PBE predicts that AuGaSe2 in No. 156 (at a pressure of 2 GPa) has a cell volume per atom of 26 Å³ per atom.